Relaxed structures from a DFT study of interstitial H at the As core of the 30° Shockley partial in AlAs (F-43m)

They can include metastable forms and reference structures, such as a clean host or a free molecule. Learned potentials proposed many of the starting structures, and made any amorphous part.

The defect in the dipole's cell (Al288As288H, charge -2, net moment 1 μB), relaxed in r2SCAN:
577
Lattice="21.4726 -19.6914 0.9582 20.3661 19.6914 -0.876 0 0 16.0645" pbc="T T T"
As 12.511 9.415 -0.383
Al 14.848 10.226 -0.258
Al 28.777 10.262 -0.303
As 17.214 6.137 -0.213
As 24.19 6.137 -0.177
Al 19.537 6.951 -0.176
Al 26.502 6.958 -0.229
As 19.516 9.411 -0.187
As 26.472 9.414 -0.228
Al 21.838 10.23 -0.178
As 14.876 12.691 -0.229
Al 17.209 13.507 -0.151
Al 24.165 13.515 -0.163
Al 24.258 3.68 -0.123
As 21.846 12.689 -0.139
As 17.271 15.967 -0.06
As 24.203 15.974 -0.085
Al 15.148 0.4 0.031
Al 19.605 16.803 -0.033
As 12.867 -0.429 0.075
Al 26.907 -2.862 0.218
H 9.834 -0.534 0.171
Al 12.967 -2.887 0.263
As 31.691 -3.598 0.367
Al 10.723 -6.191 0.498
Al 31.67 -6.084 0.469
As 10.697 -3.756 0.533
As 8.403 -6.988 0.612
Al 6.156 -2.884 0.743
Al 34.046 -2.821 0.827
As 6.281 -0.42 0.896
Al 4.005 0.421 0.97
As 41.251 -0.425 1.076
Al 38.962 0.411 1.136
As 34.207 -0.377 1.228
As 4.24 2.881 1.211
Al 6.599 3.683 1.284
As 6.653 6.152 1.367
Al 34.543 3.749 1.48
As 34.586 6.196 1.517
Al 9.002 6.93 1.54
As 11.409 2.795 1.643
As 32.235 3.021 1.636
Al 11.345 10.263 1.602
As 13.698 6.122 1.699
Al 29.955 7.015 1.66
As 29.94 9.458 1.682
Al 13.735 3.65 1.771
Al 27.723 3.686 1.827
As 20.71 6.136 1.838
As 27.663 6.146 1.772
Al 16.028 6.944 1.782
Al 23.026 6.953 1.831
As 16.02 9.408 1.762
As 22.997 9.41 1.825
Al 18.348 10.226 1.819
Al 25.313 10.231 1.789
As 25.31 12.684 1.83
As 30.079 -0.429 1.916
As 18.461 2.862 1.878
As 25.42 2.861 1.89
Al 20.774 3.678 1.894
As 18.366 12.688 1.858
Al 20.692 13.512 1.878
Al 23.069 16.81 1.946
As 16.33 -0.42 2.045
As 23.258 -0.42 2.031
Al 18.617 0.406 2.02
Al 25.562 0.404 2
As 20.744 15.972 1.964
Al 11.635 0.352 2.079
As 18.752 -16.817 2.212
Al 21.069 -15.987 2.175
As 21.141 -13.525 2.249
Al 21.138 -6.148 2.246
As 21.081 -3.691 2.173
Al 16.429 -2.875 2.189
Al 23.396 -2.875 2.176
Al 16.527 -12.689 2.31
Al 23.466 -12.706 2.257
As 16.533 -10.235 2.333
As 23.49 -10.244 2.281
Al 18.845 -9.42 2.285
Al 25.819 -9.43 2.324
As 18.824 -6.964 2.264
As 25.811 -6.969 2.292
Al 14.183 -6.16 2.335
As 14.136 -3.709 2.269
As 28.097 -3.689 2.266
Al 30.42 -2.831 2.303
Al 32.21 0.669 2.302
Al 28.14 -6.148 2.361
As 30.495 -10.277 2.458
Al 11.898 -9.448 2.453
As 11.888 -7.01 2.476
As 32.839 -6.946 2.509
Al 7.255 -6.177 2.642
Al 9.569 -2.89 2.589
Al 35.183 -6.161 2.726
As 7.267 -3.737 2.72
As 35.238 -3.699 2.817
Al 37.593 -2.888 2.915
Al 7.49 0.4 2.922
As 2.838 -0.415 2.962
Al 0.551 0.417 3.024
As 9.653 -0.545 3.058
As 37.808 -0.433 3.122
Al 35.51 0.371 3.221
As 7.775 2.852 3.29
As 35.66 2.852 3.448
Al 33.432 7.003 3.542
Al 10.162 3.576 3.588
As 10.173 6.073 3.575
As 12.511 9.413 3.633
Al 31.142 3.828 3.676
As 31.102 6.26 3.665
Al 12.501 6.931 3.682
Al 28.78 10.25 3.71
As 14.956 2.848 3.811
As 28.887 2.861 3.824
As 17.214 6.136 3.803
As 24.191 6.137 3.837
Al 19.537 6.95 3.839
Al 26.502 6.961 3.784
As 19.517 9.409 3.828
As 26.472 9.415 3.786
Al 14.845 10.23 3.758
Al 21.838 10.23 3.837
As 14.869 12.697 3.788
As 21.947 2.858 3.912
Al 17.272 3.676 3.868
Al 24.253 3.679 3.89
As 21.847 12.689 3.876
Al 17.203 13.51 3.868
Al 24.166 13.517 3.851
As 24.205 15.974 3.932
As 19.791 -0.417 4.039
As 26.691 -0.42 4.041
Al 22.088 0.402 4.025
Al 28.993 0.384 3.961
As 17.259 15.97 3.965
Al 19.594 16.805 3.985
As 12.917 -0.448 4.077
Al 15.179 0.393 4.052
As 22.216 -16.811 4.174
Al 17.596 -15.996 4.234
Al 24.553 -15.987 4.184
As 17.604 -3.694 4.2
As 24.576 -3.696 4.207
Al 19.907 -2.872 4.169
Al 26.897 -2.868 4.242
As 17.667 -13.531 4.302
As 24.626 -13.522 4.264
Al 19.983 -12.707 4.264
Al 26.964 -12.714 4.33
As 20.002 -10.245 4.29
As 26.995 -10.243 4.344
Al 22.322 -9.427 4.286
As 15.352 -6.972 4.335
As 22.307 -6.967 4.262
Al 24.631 -6.153 4.286
Al 17.658 -6.148 4.272
Al 12.976 -2.897 4.287
As 13.066 -10.248 4.442
Al 15.372 -9.422 4.351
Al 29.332 -9.428 4.445
As 29.344 -6.948 4.393
As 31.704 -3.59 4.379
Al 10.736 -6.223 4.512
Al 31.674 -6.08 4.483
As 10.719 -3.803 4.532
As 8.409 -7 4.626
Al 6.156 -2.869 4.755
Al 34.081 -2.852 4.83
As 6.266 -0.406 4.903
Al 32.277 0.668 4.891
Al 3.998 0.423 4.988
As 41.215 -0.421 5.097
Al 38.919 0.41 5.168
As 4.239 2.883 5.229
As 34.412 -0.445 5.264
Al 6.603 3.675 5.296
As 6.654 6.146 5.387
Al 34.565 3.753 5.478
As 34.593 6.199 5.53
As 11.403 2.783 5.649
Al 9.003 6.925 5.553
Al 11.344 10.262 5.616
As 32.276 2.999 5.656
As 13.695 6.115 5.713
Al 29.95 7.02 5.692
As 29.939 9.458 5.706
Al 13.73 3.64 5.781
Al 27.713 3.689 5.816
As 27.659 6.148 5.785
Al 16.025 6.94 5.796
Al 23.027 6.951 5.846
As 16.018 9.405 5.775
As 22.995 9.407 5.841
Al 18.347 10.223 5.833
Al 25.311 10.225 5.805
As 25.304 12.677 5.844
As 18.465 2.862 5.894
As 25.412 2.86 5.903
Al 20.777 3.678 5.911
As 20.711 6.135 5.853
As 18.366 12.684 5.871
Al 20.69 13.51 5.891
As 30.273 -0.364 5.961
Al 11.623 0.33 6.019
Al 18.637 0.407 6.04
Al 25.529 0.403 6.028
As 20.74 15.969 5.976
Al 23.063 16.81 5.956
As 16.357 -0.423 6.066
As 23.236 -0.423 6.055
As 18.739 -16.817 6.229
Al 21.06 -15.987 6.192
As 21.077 -3.692 6.192
Al 16.44 -2.878 6.206
Al 23.391 -2.877 6.195
As 21.137 -13.524 6.265
Al 16.532 -12.686 6.324
Al 23.464 -12.703 6.273
As 23.491 -10.24 6.297
Al 18.845 -9.419 6.302
Al 25.821 -9.425 6.341
As 18.823 -6.963 6.283
As 25.819 -6.96 6.308
Al 21.136 -6.148 6.263
As 14.152 -3.718 6.287
As 28.122 -3.668 6.279
Al 30.449 -2.795 6.316
As 16.533 -10.233 6.351
Al 14.189 -6.167 6.353
Al 28.15 -6.133 6.376
As 30.495 -10.281 6.474
Al 11.905 -9.469 6.471
As 11.903 -7.04 6.487
As 32.835 -6.947 6.525
Al 9.575 -2.984 6.568
Al 7.249 -6.191 6.652
As 7.253 -3.753 6.731
Al 35.178 -6.16 6.752
As 35.224 -3.698 6.857
Al 37.576 -2.88 6.94
As 9.596 -0.604 6.924
As 2.82 -0.416 6.968
Al 0.542 0.42 7.03
Al 7.423 0.391 6.955
As 37.759 -0.42 7.174
Al 35.461 0.434 7.305
As 7.78 2.836 7.309
As 35.658 2.893 7.477
Al 10.171 3.568 7.599
As 10.174 6.066 7.589
Al 33.432 6.989 7.562
As 12.51 9.412 7.647
Al 31.119 3.76 7.669
As 31.112 6.208 7.673
Al 12.501 6.93 7.694
Al 28.775 10.252 7.726
As 14.957 2.849 7.822
As 28.851 2.884 7.831
As 17.214 6.136 7.818
Al 26.5 6.954 7.803
As 19.515 9.409 7.844
As 26.47 9.408 7.803
Al 14.846 10.224 7.773
As 14.874 12.689 7.802
Al 29.025 0.434 7.913
As 21.95 2.858 7.931
Al 17.272 3.676 7.88
Al 24.258 3.679 7.909
As 24.189 6.135 7.855
Al 19.537 6.95 7.855
Al 21.837 10.229 7.853
As 21.842 12.687 7.892
Al 17.207 13.506 7.881
Al 24.161 13.514 7.864
As 24.195 15.971 7.943
As 26.724 -0.412 8.029
Al 15.172 0.392 8.047
As 17.267 15.966 7.973
Al 19.6 16.803 7.999
As 12.91 -0.443 8.054
As 19.787 -0.418 8.07
Al 22.082 0.402 8.054
As 22.213 -16.809 8.188
Al 24.55 -15.983 8.198
As 17.603 -3.695 8.224
As 24.582 -3.69 8.221
Al 19.906 -2.873 8.19
Al 17.602 -15.987 8.257
As 17.668 -13.524 8.321
As 24.624 -13.52 8.28
Al 19.984 -12.703 8.282
Al 26.964 -12.717 8.345
As 20.003 -10.242 8.307
Al 22.324 -9.424 8.302
As 22.31 -6.964 8.278
Al 17.656 -6.15 8.293
Al 24.634 -6.149 8.301
Al 12.98 -2.894 8.288
Al 26.905 -2.862 8.25
As 26.994 -10.246 8.36
Al 15.369 -9.427 8.371
As 15.35 -6.975 8.359
As 29.341 -6.951 8.409
As 31.691 -3.598 8.4
As 13.063 -10.258 8.469
Al 29.33 -9.43 8.459
Al 10.745 -6.256 8.51
Al 31.67 -6.084 8.501
As 10.742 -3.848 8.519
As 8.407 -7.002 8.638
Al 6.143 -2.871 8.763
Al 34.046 -2.821 8.859
As 6.209 -0.408 8.935
Al 3.953 0.427 9
As 41.241 -0.425 9.113
Al 38.955 0.411 9.17
As 4.234 2.884 9.243
As 34.209 -0.377 9.261
Al 6.606 3.665 9.31
As 6.654 6.139 9.403
Al 34.543 3.748 9.516
As 34.586 6.196 9.557
Al 9.002 6.924 9.565
Al 11.345 10.261 9.632
As 11.427 2.804 9.669
As 32.234 3.021 9.67
As 13.702 6.129 9.727
Al 29.955 7.012 9.693
As 29.94 9.454 9.714
Al 13.746 3.66 9.794
As 27.663 6.145 9.804
Al 16.031 6.947 9.812
As 16.021 9.41 9.793
Al 25.31 10.225 9.819
As 30.079 -0.429 9.949
As 18.46 2.861 9.909
As 25.42 2.86 9.923
Al 20.773 3.676 9.926
Al 27.722 3.685 9.86
As 20.708 6.134 9.87
Al 23.024 6.951 9.863
As 22.994 9.407 9.856
Al 18.349 10.227 9.85
As 18.365 12.688 9.89
As 25.303 12.677 9.856
Al 20.69 13.511 9.909
Al 11.705 0.362 10.029
Al 25.562 0.404 10.034
As 20.739 15.97 9.996
Al 23.063 16.808 9.972
As 9.527 -0.603 10.076
As 16.322 -0.419 10.086
As 23.259 -0.42 10.069
Al 18.612 0.406 10.06
As 18.748 -16.817 10.245
Al 21.065 -15.985 10.208
As 21.082 -3.691 10.209
Al 16.432 -2.874 10.225
Al 23.396 -2.875 10.211
As 21.139 -13.524 10.282
Al 16.527 -12.689 10.345
Al 23.464 -12.704 10.29
As 23.489 -10.242 10.313
Al 18.845 -9.42 10.32
As 18.824 -6.964 10.301
As 25.811 -6.968 10.324
Al 21.139 -6.148 10.28
As 14.139 -3.708 10.304
As 28.097 -3.689 10.299
Al 30.42 -2.831 10.336
Al 32.211 0.669 10.336
As 16.532 -10.235 10.37
Al 25.818 -9.43 10.356
Al 14.183 -6.16 10.371
Al 28.14 -6.148 10.393
As 30.495 -10.282 10.489
Al 11.901 -9.457 10.494
As 11.892 -7.021 10.517
As 32.838 -6.948 10.54
Al 9.561 -2.961 10.493
Al 7.247 -6.192 10.661
As 7.254 -3.754 10.733
Al 35.182 -6.161 10.758
As 35.237 -3.7 10.849
Al 37.592 -2.889 10.948
Al 7.511 0.389 10.916
As 2.818 -0.418 11.001
Al 0.537 0.419 11.064
As 37.808 -0.434 11.16
Al 35.51 0.369 11.256
As 7.8 2.833 11.323
As 35.661 2.85 11.482
Al 10.18 3.585 11.608
As 10.177 6.078 11.605
Al 33.43 7.009 11.582
Al 31.142 3.83 11.71
As 31.102 6.262 11.7
Al 12.506 6.936 11.711
As 12.512 9.416 11.664
Al 28.781 10.25 11.739
As 14.952 2.855 11.841
As 17.214 6.135 11.835
Al 26.502 6.962 11.816
As 26.471 9.415 11.818
Al 14.847 10.232 11.79
As 14.87 12.699 11.821
As 21.945 2.858 11.945
As 28.888 2.862 11.857
Al 17.273 3.675 11.899
Al 24.252 3.679 11.923
As 24.191 6.136 11.87
Al 19.537 6.949 11.872
As 19.516 9.409 11.86
Al 21.838 10.229 11.869
As 21.846 12.688 11.907
Al 17.205 13.51 11.901
Al 24.165 13.512 11.879
Al 28.994 0.384 11.994
As 17.261 15.971 11.998
As 24.202 15.971 11.958
Al 19.596 16.805 12.02
As 12.85 -0.441 12.093
As 19.783 -0.417 12.078
As 26.692 -0.42 12.074
Al 15.136 0.4 12.071
Al 22.083 0.402 12.061
As 22.215 -16.809 12.207
Al 24.552 -15.984 12.214
As 17.601 -3.692 12.239
As 24.577 -3.695 12.24
Al 19.905 -2.872 12.205
Al 17.596 -15.996 12.269
As 17.668 -13.531 12.336
As 24.625 -13.52 12.297
Al 19.983 -12.707 12.298
As 20.003 -10.245 12.323
Al 22.322 -9.427 12.319
As 22.309 -6.967 12.296
Al 24.632 -6.153 12.319
Al 17.656 -6.147 12.308
Al 12.968 -2.893 12.308
Al 26.898 -2.868 12.274
Al 26.964 -12.714 12.358
As 26.995 -10.244 12.375
Al 15.371 -9.419 12.387
As 15.349 -6.967 12.374
As 29.344 -6.949 12.424
As 31.704 -3.59 12.411
As 13.064 -10.239 12.49
Al 29.332 -9.43 12.475
Al 10.719 -6.193 12.523
Al 31.674 -6.081 12.515
As 10.688 -3.75 12.516
As 8.403 -6.998 12.652
Al 6.155 -2.89 12.77
Al 34.081 -2.853 12.863
As 6.292 -0.422 12.901
Al 32.278 0.669 12.924
Al 4.013 0.422 12.999
As 41.217 -0.422 13.141
Al 38.92 0.41 13.206
As 34.412 -0.446 13.298
As 4.249 2.881 13.255
Al 6.612 3.677 13.317
As 6.656 6.146 13.414
Al 34.565 3.753 13.512
As 34.594 6.199 13.564
Al 9.004 6.928 13.583
Al 11.345 10.263 13.649
As 11.415 2.818 13.691
As 32.276 2.999 13.689
As 13.7 6.131 13.746
Al 29.95 7.027 13.725
As 29.937 9.468 13.74
Al 13.746 3.663 13.817
Al 27.714 3.692 13.849
As 27.66 6.152 13.818
Al 16.031 6.947 13.829
As 16.021 9.411 13.808
Al 25.31 10.223 13.838
As 18.46 2.861 13.927
As 25.413 2.862 13.935
Al 20.775 3.675 13.944
As 20.709 6.133 13.886
Al 23.025 6.95 13.879
As 22.994 9.406 13.873
Al 18.35 10.226 13.866
As 18.37 12.687 13.903
As 25.299 12.675 13.876
Al 20.695 13.512 13.924
As 30.274 -0.364 13.993
As 20.749 15.971 14.009
Al 23.074 16.811 13.989
As 16.312 -0.417 14.095
As 23.237 -0.423 14.086
Al 11.722 0.397 14.085
Al 18.609 0.405 14.07
Al 25.53 0.405 14.06
Al 21.062 -15.988 14.225
As 21.078 -3.693 14.224
Al 16.427 -2.872 14.237
Al 23.391 -2.876 14.227
As 18.741 -16.818 14.262
As 21.139 -13.525 14.298
Al 23.464 -12.703 14.306
As 23.492 -10.24 14.329
Al 18.846 -9.419 14.335
As 18.824 -6.964 14.315
As 25.82 -6.96 14.34
Al 21.137 -6.149 14.296
As 14.131 -3.704 14.319
As 28.123 -3.668 14.311
Al 30.45 -2.795 14.348
Al 16.533 -12.686 14.357
As 16.534 -10.233 14.383
Al 25.822 -9.424 14.372
Al 14.178 -6.156 14.385
Al 28.151 -6.134 14.408
As 30.495 -10.28 14.506
Al 11.893 -9.431 14.506
As 11.875 -6.985 14.525
As 32.836 -6.947 14.558
Al 9.557 -3.033 14.581
Al 7.244 -6.203 14.682
As 9.573 -0.59 14.732
Al 35.179 -6.16 14.785
As 7.239 -3.764 14.758
As 35.225 -3.698 14.89
Al 37.578 -2.881 14.973
As 2.857 -0.414 15
Al 7.378 0.432 14.95
Al 0.567 0.417 15.063
As 37.759 -0.421 15.209
Al 35.462 0.433 15.338
As 7.782 2.854 15.341
As 35.66 2.892 15.508
Al 10.176 3.586 15.647
As 10.172 6.078 15.624
Al 33.429 6.998 15.589
Al 31.119 3.763 15.7
As 31.111 6.212 15.704
Al 12.504 6.933 15.733
Al 29.026 0.436 15.944
As 14.953 2.855 15.86
As 28.852 2.885 15.862
Al 17.272 3.677 15.916
As 21.949 2.859 15.963
As 19.78 -0.418 16.091
As 26.726 -0.411 16.06
Al 22.078 0.402 16.081
As 22.22 -16.811 16.218
Al 24.557 -15.988 16.227
Al 19.902 -2.873 16.219
Al 17.604 -15.988 16.29
As 24.627 -13.524 16.311
Al 19.985 -12.704 16.315
As 20.005 -10.243 16.339
Al 22.325 -9.424 16.334
As 22.312 -6.965 16.31
Al 17.653 -6.149 16.321
Al 24.635 -6.149 16.333
As 17.597 -3.694 16.25
As 24.584 -3.69 16.253
As 17.67 -13.525 16.353
Al 26.965 -12.714 16.374
As 26.994 -10.244 16.39
Al 15.368 -9.424 16.4
As 15.346 -6.972 16.385
As 29.341 -6.951 16.441
As 13.058 -10.245 16.492
Al 29.33 -9.429 16.491
